Computed values

| compound | system | method | remark | shortest bond length Cl-Ir (to the surface) [Å] | longest bond length Cl-Ir (to the surface) [Å] | height above the adsorbate-free surface's top heavy atom [Å] |
|---|---|---|---|---|---|---|
| adsorbate-free Ir (111) facet | Cl atom (bonded to 3 Ir of the surface) of reacted GeCl4 (split into Cl3Ge (on Ir) and Cl (on Ir)), coverage = 0.98/nm2 | r²SCAN+rVV10 | other products may be lower | 2.48 | 2.50 | 1.9 |